Calculated properties

PBEsol+U predicts that MgZn$_{4}$SeTe$_{4}$ (Imm2) has a mean clamped-ion dielectric constant of 7.842 and a n$_{avg}$ (long-wavelength limit, mean over directions) of 2.800.
HLE17 gives Mg$_{2}$Cd$_{2}$ZnS$_{5}$ (Imm2) an average electron effective mass of 0.27 m_e.
PET-MAD-S 1.6+D3(BJ) (machine-learned potential) gives CdAt$_{2}$ (R$\bar{3}$m) (at 1.5 GPa) a lowest zone-center optical phonon frequency (negative if imaginary) of 45.15 cm-1.
DFT-LDA gives MgHfRuPt (F$\bar{4}$3m) a ΔE$_{f}$ of -0.76 eV per atom.